First-principles data

## amorphous HfO2 with 6.7 OH per nm², reaction O-H* + MoCl5 → O-MoCl4* + HCl at a full inhibitor layer of ethanol (bound by EtOH + OH* → C2H5O* + H2O; 5.9 per nm²), less one molecule per cell,, 1.19 nm² cell
rev-vdW-DF2//r2SCAN+rVV10 results
remark: not checked against measurements; from a constrained structure, not a true saddle; its electronic state is in doubt; one patch of a glass that a learned potential made
activation energy Ea referenced to the adsorbed state: 0.50 eV

## bare Cu(111), reaction C3H7Cl2Si* → C3H7* + Cl2Si* at a full inhibitor layer of trichloro(propyl)silane (bound by Si(nPr)Cl3 → SiC3H7Cl2* + Cl*; 2.0 per nm²), 1.48 nm² cell
rev-vdW-DF2//r2SCAN+rVV10 results
remark: r2SCAN+rVV10 missed its lab check on layers' densities and losses; an unconfirmed saddle
ΔE‡: 1.49 eV

## bare Si(001)-2×1 surface with one Sb atom occupying the closest equivalent top-layer position that has no bond to the site, reaction SiH4(g) → SiH3* + H* (dissociative adsorption) at the two atoms of one dimer (bare Si and bare Si), 2.36 nm² cell
RPBE//r2SCAN+rVV10 results
remark: r2SCAN+rVV10 missed its lab check on barriers
Ea (relative to the adsorbed state): 0.28 eV
TS energy vs. separated reactants: 0.34 eV
reverse barrier: 2.08 eV
overall reaction barrier, maximum energy rise from any state to a subsequent state: 0.34 eV

## Ge(111), with one H on each top Ge atom, etch step (*Ge)3GeF + HCl(g) → (*Ge)2GeClF + *GeH (HCl breaking the Ge-Ge back bond), 1.25 nm² cell
RPBE//r2SCAN+rVV10 results
remark: r2SCAN+rVV10 missed its lab check on barriers
forward barrier from the adsorbed state: 2.06 eV
ETS (relative to separated reactants): 1.99 eV
reverse barrier: 1.21 eV

## amorphous SiO2 with 4.1 OH per nm², etch step (*O)3Si(OH) + H2O(g) + H2O(g) → (*O)2Si(OH)2 + *OH + H2O(g) (H2O breaking the Si-O back bond, with a second H2O as the proton's relay), at the Si that starts bonded to O at 1.60, O at 1.63, O at 1.64 and O at 1.64 Å, whose 1.64 Å bond breaks, 1.45 nm² cell
HSE06-D3(BJ)//r2SCAN+rVV10 with a ωB97M-V cluster correction results
remark: r2SCAN+rVV10 missed its lab check on barriers; a higher saddle may lie on the way; one patch of a glass that a learned potential made; one site of one small amorphous model; the surface is metastable, as it has a lower form
forward barrier from the adsorbed state: 1.59 eV
ETS (relative to separated reactants): 0.28 eV
reverse barrier from the adsorbed products: 1.09 eV

## Nb(110) bearing 0.8 terrace F per nm², etch step *NbOF2 + *F → NbOF3(g) (the Nb is an adatom, and takes F from the terrace), 1.23 nm² cell
RPBE//r2SCAN+rVV10 results
remark: not checked against measurements; its electronic state is in doubt; the saddle may be that of another motion
E_act: 0.48 eV
largest cumulative energy rise from any state to a later one on the reaction and desorption pathway: 1.82 eV

## uncovered monoclinic WO3 (001), etch step HF(g) → F (on 1 W) + H (on 1 O) (HF splitting its H-F bond, starting over W and O), 1.08 nm² cell
rev-vdW-DF2//r2SCAN+rVV10 results
remark: not checked against measurements
activation energy Ea, referenced to the adsorbed state: 0.61 eV
ETS relative to the separated reactants: -0.08 eV
reverse barrier: 0.23 eV

## Si0.5Ge0.5(100)-(2×1), with one H on each dimer atom, etch step H2O2(g) → H2O (near the surface, with no covalent bond to it) + O (on its neighbour Ge and the site's own Si), with the surface's Ge-Si parted (the first reaction of H2O2 near the Si-Ge dimer bond of (*Ge)2(*GeH)SiH), at a site where one Si atom starts bonded to H at 1.49, Ge at 2.38, Ge at 2.39, Ge at 2.44 Å, 1.22 nm² cell
HSE06-D3(BJ)//r2SCAN+rVV10 results
remark: r2SCAN+rVV10 missed its lab check on barriers; another bond may react more easily; one random arrangement of the alloy
activation energy Ea, referenced to the adsorbed state: 1.08 eV
ETS relative to the separated reactants: 0.86 eV
reverse barrier: 4.92 eV
overall activation energy, taken as the largest climb from any state to a later one: 1.08 eV

## Si(100) (2×1) reconstructed surface with every dimer atom capped by one Cl, reaction GeH4 → GeH3* + H* (opening one of the surface's Si-Si bonds), 1.18 nm² cell
ωB97M-V//r2SCAN+rVV10 results
remark: r2SCAN+rVV10 missed its lab check on barriers; an approximate top, which may be no true saddle
activation energy Ea referenced to the adsorbed state: 2.35 eV
apparent activation energy relative to the separated reactants: 2.19 eV

## pristine TiN(100), reaction Si(nBu)(OH)3 → C4H11O3Si* + H* (by O-H scission, with the H going to the surface's N; Si(nBu)(OH)3 = butyltrihydroxysilane), 1.16 nm² cell
optB88-vdW//r2SCAN+rVV10 results
remark: r2SCAN+rVV10 missed its lab check on barriers
activation energy Ea referenced to the adsorbed state: 0.48 eV
apparent activation energy relative to the separated reactants: -1.43 eV

## amorphous SiCN:H dielectric whose H atomic fraction is 39% (represented by Si36N22C28H54), reaction Si-CH3 + H2 → Si-H + CH4 of one molecule with one Si-CH3 bond, at the bond with the lowest transition state found
r2SCAN+rVV10 results
remark: barely checked against measurements; the glass is a bond-switching model; probably about 0.2 eV too low, to judge by coupled cluster on molecules
Ea (from the molecule's lowest state next to the bond): 2.65 eV

## OH-terminated amorphous Al2O3 (7.2 OH nm⁻²), reaction O-H* + Si2H6 → O-SiH2(SiH3)* + H2, 1.11 nm² cell
optB88-vdW//r2SCAN+rVV10 results
remark: r2SCAN+rVV10 missed its lab check on barriers; includes a surface proton's move; one patch of a glass that a learned potential made; the slab has a lower form
activation energy Ea referenced to the adsorbed state: 1.06 eV